{"formula": "gas-phase reaction TaCl2 → TaCl + Cl", "xc": "PBE0-D3(BJ)", "remark": "a ground state's spin is unsure; spin-orbit coupling is treated only roughly", "bond dissociation enthalpy at 298 K [kJ/mol]": 537.0, "reaction entropy at 298 K and 1 bar [J/(mol K)]": 116}
{"formula": "the gas-phase reaction GeEt2 → GeEt + Et", "xc": "ωB97M(2)//PBE0-D3(BJ)", "bond dissociation enthalpy at 298 K [kJ/mol]": 261.4}
{"formula": "gas-phase reaction Ir(C5Me5)(C2H4)2 → Ir(C2H4)2 + C5Me5", "xc": "ωB97M(2)//PBE0-D3(BJ)", "remark": "not checked against measurements; far from the other functionals", "bond dissociation enthalpy at 298 K [kJ/mol]": 410.4}
{"formula": "the gas-phase reaction In(dmae) → In + dmae", "case": "dmae: 2-dimethylaminoethoxo", "xc": "ωB97M(2)//PBE0-D3(BJ)", "remark": "not checked against measurements; spin-orbit coupling is treated only roughly", "bond dissociation enthalpy at 298 K [kJ/mol]": 379.0}
{"formula": "gas-phase reaction ReBr5 → ReBr4 + Br", "xc": "ωB97M-V//PBE0-D3(BJ)", "remark": "a ground state's spin is unsure", "bond dissociation enthalpy at 298 K [kJ/mol]": 173.3, "Gibbs energy of reaction at 298 K and 1 bar [kJ/mol]": 129, "Gibbs energy of reaction at 500 K and 1 bar [kJ/mol]": 100, "Gibbs energy of reaction at 700 K and 1 bar [kJ/mol]": 71}
{"formula": "the gas-phase reaction ZrCl4(thf) → ZrCl4 + THF", "case": "thf: tetrahydrofuran", "xc": "CCSD(T)//PBE0-D3(BJ)", "remark": "not checked against measurements", "bond dissociation enthalpy at 298 K [kJ/mol]": 93.3}
{"formula": "gas-phase reaction GaMe3(CO) → GaMe3 + CO", "xc": "r2SCAN-D4//PBE0-D3(BJ)", "remark": "this method missed its lab check", "bond dissociation enthalpy at 298 K [kJ/mol]": 21.2}
{"formula": "gas-phase reaction BBr3(OH2) → BBr3 + H2O", "xc": "PBE0-D3(BJ)", "remark": "this method missed its lab check", "bond dissociation enthalpy at 298 K [kJ/mol]": 31.5, "reaction entropy at 298 K and 1 bar [J/(mol K)]": 132}
{"formula": "the gas-phase reaction ReI(CO)5 → ReI(CO)4 + CO", "xc": "CCSD(T)//PBE0-D3(BJ)", "remark": "not checked against measurements", "bond dissociation enthalpy at 298 K [kJ/mol]": 131.0}
{"formula": "gas-phase reaction RhCp(C2Me2)(CO) → RhCp(CO) + butyne", "case": "C2Me2: 2-butyne, butyne: 2-butyne", "xc": "PBE0-D3(BJ)", "remark": "not checked against measurements; a ground state's spin is unsure", "bond dissociation enthalpy at 298 K [kJ/mol]": 188.6, "reaction entropy at 298 K and 1 bar [J/(mol K)]": 170}
{"formula": "gas-phase reaction GaCl2(NH2) → GaCl(NH2) + Cl", "xc": "CCSD(T)//PBE0-D3(BJ)", "remark": "not checked against measurements", "bond dissociation enthalpy at 298 K [kJ/mol]": 423.3}
{"formula": "gas-phase reaction GaH2(NEtMe) → GaH2 + NEtMe", "xc": "PBE0-D3(BJ)", "remark": "not checked against measurements", "bond dissociation enthalpy at 298 K [kJ/mol]": 320.9, "reaction entropy at 298 K and 1 bar [J/(mol K)]": 175}
{"formula": "gas-phase reaction WF6 → WF5 + F", "xc": "ωB97M-V//PBE0-D3(BJ)", "remark": "may be wrong, to judge by measurements", "bond dissociation enthalpy at 298 K [kJ/mol]": 477.9, "Gibbs energy of reaction at 298 K and 1 bar [kJ/mol]": 425, "Gibbs energy of reaction at 500 K and 1 bar [kJ/mol]": 389, "Gibbs energy of reaction at 700 K and 1 bar [kJ/mol]": 354}
{"formula": "gas-phase reaction MoH6 → MoH5 + H", "xc": "PBE0-D3(BJ)", "remark": "not checked against measurements", "bond dissociation enthalpy at 298 K [kJ/mol]": 249.1, "reaction entropy at 298 K and 1 bar [J/(mol K)]": 130}
{"formula": "gas-phase reaction PMe2(SiH3) → PMe2 + SiH3", "xc": "ωB97M-V//PBE0-D3(BJ)", "bond dissociation enthalpy at 298 K [kJ/mol]": 290.0, "Gibbs energy of reaction at 298 K and 1 bar [kJ/mol]": 242, "Gibbs energy of reaction at 500 K and 1 bar [kJ/mol]": 209, "Gibbs energy of reaction at 700 K and 1 bar [kJ/mol]": 178}
{"formula": "gas-phase reaction Si(NMe2)3(NiPr2) → Si(NMe2)3 + NiPr2", "xc": "PBE0-D3(BJ)", "remark": "not checked against measurements", "bond dissociation enthalpy at 298 K [kJ/mol]": 369.2, "reaction entropy at 298 K and 1 bar [J/(mol K)]": 246}
{"formula": "gas-phase reaction BiCl2(OiPr) → BiCl2 + OiPr", "xc": "ωB97M-V//PBE0-D3(BJ)", "remark": "not checked against measurements", "bond dissociation enthalpy at 298 K [kJ/mol]": 256.7, "Gibbs energy of reaction at 298 K and 1 bar [kJ/mol]": 202, "Gibbs energy of reaction at 500 K and 1 bar [kJ/mol]": 162, "Gibbs energy of reaction at 700 K and 1 bar [kJ/mol]": 123}
{"formula": "gas-phase reaction Ti(NMe2)4(NH3) → Ti(NMe2)4 + NH3", "xc": "CCSD(T)//PBE0-D3(BJ)", "remark": "not checked against measurements; a ligand is only loosely held", "bond dissociation enthalpy at 298 K [kJ/mol]": 13.7}
{"formula": "gas-phase reaction Si(NMe2)3(OMe) → Si(NMe2)2(OMe) + NMe2", "xc": "PBE0-D3(BJ)", "remark": "not checked against measurements", "bond dissociation enthalpy at 298 K [kJ/mol]": 396.4, "reaction entropy at 298 K and 1 bar [J/(mol K)]": 210}
{"formula": "gas-phase reaction Sb(tBu)3 → Sb(tBu)2 + tBu", "xc": "ωB97M-V//PBE0-D3(BJ)", "bond dissociation enthalpy at 298 K [kJ/mol]": 196.4, "Gibbs energy of reaction at 298 K and 1 bar [kJ/mol]": 129, "Gibbs energy of reaction at 500 K and 1 bar [kJ/mol]": 85, "Gibbs energy of reaction at 700 K and 1 bar [kJ/mol]": 41}
{"formula": "the gas-phase reaction AsMe2(SiMe3) → AsMe2 + SiMe3", "xc": "CCSD(T)//PBE0-D3(BJ)", "bond dissociation enthalpy at 298 K [kJ/mol]": 278.6}
{"formula": "gas-phase reaction In(nPr)Cl2 → InCl2 + nPr", "xc": "ωB97M(2)//PBE0-D3(BJ)", "remark": "not checked against measurements", "bond dissociation enthalpy at 298 K [kJ/mol]": 257.1}
{"formula": "gas-phase reaction TaCl4(NMe2) → TaCl3(NMe2) + Cl", "xc": "ωB97M(2)//PBE0-D3(BJ)", "bond dissociation enthalpy at 298 K [kJ/mol]": 368.4}
{"formula": "gas-phase reaction BF3(OH2) → BF3 + H2O", "xc": "ωB97M-V//PBE0-D3(BJ)", "remark": "this method missed its lab check", "bond dissociation enthalpy at 298 K [kJ/mol]": 33.8, "Gibbs energy of reaction at 298 K and 1 bar [kJ/mol]": -4, "Gibbs energy of reaction at 500 K and 1 bar [kJ/mol]": -30, "Gibbs energy of reaction at 700 K and 1 bar [kJ/mol]": -55}
{"formula": "the gas-phase reaction Zn(acac)2(CO) → Zn(acac)2 + CO", "case": "acac: acetylacetonato", "xc": "ωB97M-V//PBE0-D3(BJ)", "remark": "not checked against measurements; a ligand is only loosely held", "bond dissociation enthalpy at 298 K [kJ/mol]": 7.7, "Gibbs energy of reaction at 298 K and 1 bar [kJ/mol]": -20, "Gibbs energy of reaction at 500 K and 1 bar [kJ/mol]": -42, "Gibbs energy of reaction at 700 K and 1 bar [kJ/mol]": -64}
{"formula": "the gas-phase reaction Sn(SiH3)4 → Sn(SiH3)3 + SiH3", "xc": "r2SCAN-D4//PBE0-D3(BJ)", "bond dissociation enthalpy at 298 K [kJ/mol]": 246.6}
{"formula": "the gas-phase reaction AlCl2(NEtMe) → AlCl(NEtMe) + Cl", "xc": "CCSD(T)//PBE0-D3(BJ)", "remark": "not checked against measurements", "bond dissociation enthalpy at 298 K [kJ/mol]": 492.9}
{"formula": "gas-phase reaction B(NH2)(NMe2)2 → B(NMe2)2 + NH2", "xc": "r2SCAN-D4//PBE0-D3(BJ)", "remark": "not checked against measurements", "bond dissociation enthalpy at 298 K [kJ/mol]": 482.7}
{"formula": "gas-phase reaction ZnPh2 → ZnPh + Ph", "xc": "PBE0-D3(BJ)", "remark": "not checked against measurements", "bond dissociation enthalpy at 298 K [kJ/mol]": 334.2, "reaction entropy at 298 K and 1 bar [J/(mol K)]": 186}
{"formula": "gas-phase reaction HfCl3(OEt) → HfCl2(OEt) + Cl", "xc": "r2SCAN-D4//PBE0-D3(BJ)", "remark": "not checked against measurements", "bond dissociation enthalpy at 298 K [kJ/mol]": 510.5}
{"formula": "the gas-phase reaction Zn(NMe2) → Zn + NMe2", "xc": "r2SCAN-D4//PBE0-D3(BJ)", "remark": "not checked against measurements", "bond dissociation enthalpy at 298 K [kJ/mol]": 50.5}
{"formula": "the gas-phase reaction Cu(hfac)(CO) → Cu(hfac) + CO", "case": "hfac: hexafluoroacetylacetonato", "xc": "ωB97M(2)//PBE0-D3(BJ)", "remark": "this method missed its lab check", "bond dissociation enthalpy at 298 K [kJ/mol]": 174.6}